Simulation summary

amorphous In-Ga-Zn oxide (In:Ga:Zn = 2:3:1), In atom (neighbours O at 2.12, 2.13, 2.15, 2.21 and 2.24 Å; nearest metal Ga at 3.05 Å; 2.33 Å from the defect) at an O vacancy (charge +1; the missing O was bonded to 2 In and 2 Ga; nearest metals Ga at 1.9 Å, In at 2.3 Å, Ga at 2.5 Å, In at 2.8 Å and In at 3.6 Å) / LAK on r2SCAN geometries (remark: not checked against measurements; a learned potential made the glass; it may ionize in a larger cell; the isotropic part lacks core polarization; this form is never the stable one in HSE06) / isotropic hyperfine constant A_iso of ¹¹⁵In 251 MHz / ¹¹⁵In A-tensor principal value (smallest by absolute value) 237 MHz / intermediate-magnitude principal value of the ¹¹⁵In hyperfine tensor 239 MHz / principal value of A(¹¹⁵In) with the largest magnitude 276 MHz
low quartz (silica), Sn dopant on a Si site neighboring a C dopant on a Si site, C1-symmetric defect with net charge +1 / HSE06 at r2SCAN's lattice / mean C–O distance (defect C to 3 O neighbours) 1.274 angstrom
adsorbed CH3F on Si-terminated NbSi2(10-12) / r2SCAN+rVV10//rev-vdW-DF2 (remark: the same calculation in rev-vdW-DF2 missed its lab check) / adsorption energy (negative values indicate binding) -0.29 eV / formation energy (gas-phase references: CH4, HF, H2) 0.91 eV
hydroxylated m-ZrO2(-111) surface (4.5 bridging OH/nm²), H2O adsorbed on a full inhibitor layer of butanethiol (bound by BuSH + OH* → C4H9S* + H2O; 3.0 per nm²), A = 1.33 nm², P = 10 Pa / transition-state theory on HSE06-D3(BJ)//r2SCAN+rVV10 (remark: r2SCAN+rVV10 missed its lab check on layers' densities and losses) / log10 of the equilibrium fractional coverage of the molecular (non-dissociated) precursor state at 250 °C, ignoring its reactions -4.1
adsorbed Al(C2H5)I2 on Al-terminated Al3Ta(110) / optB88-vdW//rev-vdW-DF2 (remark: the same calculation in rev-vdW-DF2 missed its lab check) / adsorption energy (negative values indicate binding) -2.24 eV / ΔEf [Al(s), CH4(g), HI(g), H2(g) reference] -3.00 eV
one Li atom on free-standing pristine monolayer 1H-MoS2, at 4% biaxial tension / HSE06+rVV10 on r2SCAN+rVV10 geometries (remark: not checked against measurements; assumes that the spin changes freely) / out-of-plane migration barrier through the layer from the landing site 3.07 eV
O-vacancy defect in low-density a-InGaZnO4 (5.24 g cm⁻³), number of atoms: 168, sample index: 4 / DD-PBE0 + transition-state theory with r2SCAN prefactors (remark: a learned potential made the glass; not checked against measurements) / activation energy of diffusion for the defect in the +2 charge state, 100–400 °C 1.78 eV / Arrhenius pre-exponential of the diffusivity as log10(D0 in cm²/s), q = +2, T = 100–400 °C -2.6
Al3Ru2 [I4/mmm, tetragonal], Cl at an interstitial site / r2SCAN + defect scattering theory (remark: not checked against measurements) / Δρ0,avg/c in the dilute limit 57.5 μΩ cm per at.% / residual resistivity increase per at.% of defects along [100], dilute limit 29.9 μΩ cm per at.% / residual resistivity increase per at.% of defects along [001], dilute limit 113 μΩ cm per at.%
a-Si3N4 surface bearing 4.3 NH2 groups and 4.3 NH groups per nm², reaction [C11H19O2]* + Mo(CO)6 → [C11H19O2]Mo(CO)5* + CO at a full inhibitor layer of 2,2,6,6-tetramethyl-3,5-heptanedione (enol) (bound by Hthd + NH2* → C11H19O2* + NH3; 1.7 per nm²), surface cell area 1.16 nm² / ωB97M-V//r2SCAN+rVV10 (remark: not checked against measurements; its edge-sharing tetrahedra may be unusually reactive; one patch of a glass that a learned potential made; the slab has a lower form) / apparent activation energy relative to the separated reactants 1.48 eV / barrier height measured from the adsorbed state 1.98 eV / adsorbed-product state energy with respect to the isolated reactants 1.06 eV / reaction energy between isolated reactants and isolated products 1.08 eV
gas-phase dissociative electron attachment e⁻ + SnMe3(NHMe) → SnMe2(NHMe)⁻ + CH3 / r2SCAN-D4//ωB97X-D3(BJ) (remark: not checked against measurements) / thermodynamic energy threshold E_thr at 0 K 0.96 eV
clean (110) surface of tungsten, tetrakis(dimethylamido)hafnium adsorbed on a full inhibitor layer of thiophene (bound by thiophene → C4H4S*; 2.7 per nm²), less one molecule per cell,, surface cell area 1.48 nm² / optB88-vdW//r2SCAN+rVV10 (remark: not checked against measurements) / adsorption energy for molecular (undissociated) adsorption, negative if favorable -1.17 eV
gas-phase dissociation AlMe3(PH3)⁺ → AlMe3⁺ + PH3 / ωB97M-V//ωB97X-D3(BJ) (remark: not checked against measurements) / ΔE of dissociation at 0 K 1.06 eV